{"formula": "polar o-phase of HfO₂ (space group Pca2_1) doped with Mo at 12.5% of cation sites and charge-balanced by vacancies on 6.25% of cation sites", "case": "zero pressure, one Hf₂₆Mo₄O₆₄ SQS", "xc": "r2SCAN+rVV10", "average effective coordination number of Mo": 4.7, "mean bond length around Mo [Å]": 1.871, "average effective coordination number of Hf": 6.5, "mean bond length around Hf [Å]": 2.117, "average effective coordination number of O": 2.9, "mean bond length around O [Å]": 2.068}